crystal	symmetry	system	method	result
ordered Hf0.5Zr0.5O2	P21	Pb substituting for Zr (PbZr), an ordered alloy	DFT (r2SCAN)	net atomic charge of Pb from Bader analysis, defect charge state 0 2.22 e; net atomic charge of Pb from Bader analysis, defect charge state -2 1.43 e
cubic Dy2O3 (dysprosium oxide)	Ia-3, no. 206	Pb at the Dy position, on the 8a site with 6 O neighbours at a mean 2.28 Å	DFT (r2SCAN)	net atomic charge of Pb from Bader analysis, defect charge state +1 2.08 e; net atomic charge of Pb from Bader analysis, defect charge state -1 1.32 e; net atomic charge of Pb from Bader analysis, defect charge state -2 0.80 e